DFT results

At the GGA-PBEsol level, a (110) slab of AlSb (thickness t = 8.8 Å) shows an electron affinity of 4.16 eV. As measured, it has an electron affinity of 3.65 eV (single crystal, (110) face, photoelectric threshold minus gap).

At the GGA-PBEsol level, TaNbN2 (P-6m2) shows a bulk modulus of 353 GPa.